{"compound": "(101)-oriented α-cristobalite SiO2 with surface Si–H species at an areal density of 4.9 nm⁻²", "system": "reaction Si-H* + SiMe3(NMe2) → Si-NMe2* + SiHMe3 (SiMe3(NMe2) = (dimethylamino)trimethylsilane), 1.63 nm² surface unit cell", "method": "HSE06-D3(BJ)//r2SCAN+rVV10", "remark": "r2SCAN+rVV10 missed its lab check on barriers", "activation barrier (from the adsorbed state) [eV]": 1.44, "transition-state energy (relative to the separated reactants) [eV]": 0.91}
{"compound": "H-terminated Si(111) with one H per top-layer Si atom", "system": "etch step (*Si)SiHCl2 + H(g) → *Si• + SiH2Cl2(g) (H• breaking the last Si-Si back bond), surface unit cell of 1.15 nm²", "method": "r2SCAN+rVV10", "remark": "this method missed its lab check on barriers; no saddle was found; semilocal DFT tends to lower or remove radicals' barriers", "activation barrier (from the start of the path) [eV]": 0.00, "overall barrier (largest rise from any state to a later one, desorption included) [eV]": 0.27}